[r²SCAN+D4] pilsenite (Bi4Te3) (R-3m): shear modulus = 20 GPa, Young's modulus = 51 GPa
[r2SCAN] Ni2RhSi6 (Cmmm): volume = 13 Å³/atom